{"compound": "In3(BF4)F2", "space_group": "Cmcm", "method": "r²SCAN+SOC", "r2SCAN band gap with spin-orbit coupling [eV]": 2.18}
{"compound": "Y2PdZn2", "space_group": "C2/m", "method": "DFT (r2SCAN)", "CIELAB lightness L*": 82, "a* (CIELAB colour)": 1, "b*": 12, "C* value in CIELAB color space": 12}
{"compound": "ScZrSn", "space_group": "P4/nmm", "method": "DFT (r2SCAN)", "worst-axis resistivity scaling figure of merit ρ0 × λ [×10⁻¹⁶ Ω m²]": 79.8}
{"compound": "Mg6Bi2N", "space_group": "Fm-3m", "method": "DFT (r2SCAN)", "shear modulus [GPa]": 5.7, "Young's modulus E [GPa]": 16.4, "Poisson's coefficient ν": 0.45, "mass per unit volume [g cm⁻³]": 5.21, "bulk modulus under hydrostatic loading [GPa]": 52.6, "universal elastic anisotropy (AU)": 0.00}
{"compound": "Cs3LiPa2Se6", "space_group": "C2/m", "method": "r²SCAN+rVV10", "magnetic moment [Bohr magnetons per atom]": 0.00}
{"compound": "Am(IO3)3", "space_group": "P2_1/c", "method": "DFT (r2SCAN)", "shear modulus [GPa]": 18.0, "Young's modulus E [GPa]": 44.9, "Poisson's coefficient ν": 0.25, "mass per unit volume [g cm⁻³]": 6.11, "bulk modulus under hydrostatic loading [GPa]": 28.1, "universal elastic anisotropy (AU)": 0.96}
{"compound": "Na2LiNpO4", "space_group": "P2/m", "method": "DFT (r2SCAN)", "conduction-band effective mass [m_e]": 8.60}
{"compound": "Ta2Cu", "space_group": "I4/mcm", "method": "DFT (r2SCAN)", "R at λ = 450 nm [%]": 52, "R at λ = 550 nm [%]": 58, "R at λ = 633 nm [%]": 61, "R at λ = 650 nm [%]": 60}
{"compound": "TiMnCo2Pt2Al2", "space_group": "P-4m2", "method": "DFT (r2SCAN)", "nearest-neighbour bond length d(Pt–Al) [Å]": 2.59, "nearest-neighbour bond length d(Ti–Pt) [Å]": 2.59, "nearest-neighbour bond length d(Co–Al) [Å]": 2.60, "nearest-neighbour bond length d(Mn–Co) [Å]": 2.60}
{"compound": "BaZn9Al2", "space_group": "I41/amd", "method": "DFT (r2SCAN)", "nearest-neighbour bond length d(Zn–Al) [Å]": 2.64, "nearest-neighbour bond length d(Ba–Zn) [Å]": 3.38}
{"compound": "RbV5S8", "space_group": "Cm", "method": "DFT (r2SCAN)", "shear modulus [GPa]": 42.2, "Young's modulus E [GPa]": 104, "Poisson's coefficient ν": 0.23, "mass per unit volume [g cm⁻³]": 3.81, "bulk modulus under hydrostatic loading [GPa]": 64.2, "universal elastic anisotropy (AU)": 0.33}
{"compound": "SrZrTeO6", "space_group": "P312", "method": "r²SCAN shifted to the HSE06 gap", "photon energy hν at the 1 per micron onset of direct absorption [eV]": 5.14, "calculated energy difference ΔE (absorption onset minus band gap) [eV]": 0.60, "photon energy hν at the 10 per micron onset of direct absorption [eV]": 5.69, "α at 589 nm (direct transitions only) [per μm]": 0.00, "photovoltaic efficiency limit of a 0.5 μm film from direct optical transitions [%]": 0.0}
{"compound": "CoZr2S4", "space_group": "Cm", "method": "DFT (r2SCAN)", "conduction-band effective mass [m_e]": 0.63}
{"compound": "Cs2TlCoF6", "space_group": "Immm", "method": "r²SCAN+U", "calculated VBM–CBM gap [eV]": 1.52}
{"compound": "Y2RuAl4Ge2", "space_group": "I4/mmm", "method": "DFT (r2SCAN)", "elastic constant C11 [GPa]": 171, "elastic constant C12 [GPa]": 54.6, "elastic constant C13 [GPa]": 52.2, "elastic constant C33 [GPa]": 191, "elastic constant C44 [GPa]": 57.8, "elastic constant C66 [GPa]": 62.3}
{"compound": "BaYMgNbO6", "space_group": "P1", "method": "hybrid DFT (HSE06)", "calculated VBM–CBM gap [eV]": 5.02}
{"compound": "Mg4Pd2GeSi", "space_group": "P-6m2", "method": "DFT (r2SCAN)", "D(EF) [per eV per atom]": 0.27}
{"compound": "Tl2AuBr5", "space_group": "C2/m", "method": "r²SCAN+rVV10", "hole effective mass along b [m_e]": 1.2, "hole band mass in a direction inclined at 12° to [100] [m_e]": 1.4, "hole eff. mass (12° from ab-plane normal) [m_e]": 2.3}
{"compound": "CaScF5", "space_group": "Immm", "method": "DFT (r2SCAN)", "effective mass of holes in the c direction [m_e]": 5.0, "hole effective mass along b [m_e]": 5.2, "effective mass of holes in the a direction [m_e]": 14}
{"compound": "C10H11Br3N4NiO", "space_group": "P-1", "method": "r²SCAN+rVV10", "calculated VBM–CBM gap [eV]": 2.41}
{"compound": "AgRu(PO4)2", "space_group": "C2/m", "method": "hybrid DFT (HSE06)", "calculated direct gap Eg^dir [eV]": 0.35}
{"compound": "Ca2TaIr3", "space_group": "P63/mmc", "method": "DFT (r2SCAN)", "average interband dielectric loss factor ε″ over the 800–2500 nm band": 31}
{"compound": "Li7N2At", "space_group": "R3m", "method": "DFT (r2SCAN)", "r2SCAN Eg w/o SOC [eV]": 1.95}
{"compound": "MgZn5Ga8", "space_group": "I-4", "method": "DFT (r2SCAN)", "Bader partial charge averaged over Mg sites [e]": 1.55, "Bader partial charge averaged over Zn sites [e]": 0.08, "Bader partial charge averaged over Ga sites [e]": -0.24}